Mg substituting for Li in LiO (P42/mnm) (1 in 16) was studied in hybrid DFT (HSE06), where its substitution energy equals -0.79 eV. Substitutional Zn on the Ti site in Ti2Ag (I4/mmm) (sublattice concentration 1/18) was studied in BEEF-vdW (remark: doubtful: it includes the strain energy of another functional's geometry), where its substitution energy equals 0.08 eV. Within MACE-MPA-0 (machine-learned potential), substitutional In on the Si site in Sc6SiS5 (C2/m) (sublattice concentration 1/4) is found to have a substitution energy of 1.69 eV. Within r2SCAN+SOC, substitutional Bi on the Si site (9-fold site) in ScRuSi (P-62m) (sublattice concentration 1/9) (remark: doubtful: it includes the strain energy of another functional's geometry) is found to have a substitution energy of 1.92 eV.